germanium (110) surface, fully hydrogen-terminated with one H per top Ge atom, after adsorbing 4.4 HCl per nm², removal of one surface atom as GeHCl2(g), 1.36 nm^2 surface supercell
functional: RPBE//r²SCAN+rVV10
remark: not checked against measurements; a rebuilt layer, which a real surface needn't reach; an upper bound
removal energy (at the easiest site found, with any ligands taken from the surface): 1.76 eV

rearranged form of fluorinated β-Ga2O3(010), with terminal F and bridging F, after replacing 2.2 O per nm² by 2 F each, removal of one surface atom as GaF3(g), 1.37 nm² cell
functional: rev-vdW-DF2//r²SCAN+rVV10
remark: not checked against measurements; a rebuilt layer, which a real surface needn't reach; an upper bound
removal energy (at the easiest site found, with any ligands taken from the surface): 3.81 eV

initially clean α-Al2O3(1-102) surface with 6.6 O atoms per nm² each replaced by 2 F, removal of one surface atom as AlF3(g), 1.22 nm^2 surface supercell
functional: rev-vdW-DF2//r²SCAN+rVV10
remark: not checked against measurements; a rebuilt layer, which a real surface needn't reach; an upper bound
removal energy (at the easiest site found, with any ligands taken from the surface): 3.78 eV

GaN(0001) surface precovered with 3/4 ML NH2 and 1/4 ML NH3 atop Ga, with 1.9 HCl per nm² then adsorbed, removal of one surface atom as NH3(g), 1.05 nm^2 surface supercell
functional: rev-vdW-DF2//r²SCAN+rVV10
remark: not checked against measurements; a rebuilt layer, which a real surface needn't reach; an upper bound; the polar slab has an unscreened field
removal energy (at the easiest site found, with any ligands taken from the surface): 0.46 eV